CdAu2Sn intermetallic (F-43m, #216) was studied in PET-OMat-S (machine-learned potential) (remark: without LO-TO splitting), where its top zone-centre optical mode equals 103 1/cm.
Within PET-OMat-S (machine-learned potential), MnFe2Ni3 intermetallic (P4/mmm, #123) (remark: without LO-TO splitting) is found to have a top zone-centre optical mode of 277 1/cm.
TiTaRu2 intermetallic (Fm-3m, #225) (at 6 GPa) was studied in SevenNet-0 (machine-learned potential) (remark: without LO-TO splitting), where its top zone-centre optical mode equals 182 1/cm.
ScTaAlAs (Pmmn) was studied in PET-OMAD-S (machine-learned potential) (remark: without LO-TO splitting), where its top zone-centre optical mode equals 339 1/cm.
Within PBE, RuAl2 intermetallic (I4/mmm, #139) (at 15 GPa) (remark: without LO-TO splitting) is found to have a top zone-centre optical mode of 481 1/cm.
Within PET-MAD-S 1.6 (machine-learned potential), NaSr2SiI (P4mm, #99) (+6.75% shear strain between [100] and [001]) (remark: without LO-TO splitting) is found to have a top zone-centre optical mode of 277 1/cm.
L10 NiCu (-1.6% biaxial strain in the (001) plane) was studied in PET-OMat-S (machine-learned potential) (remark: without LO-TO splitting), where its top zone-centre optical mode equals 281 1/cm.
Cr3FeSi4 (R3) was studied in MACE-MPA-0 (machine-learned potential) (remark: without LO-TO splitting), where its top zone-centre optical mode equals 429 1/cm.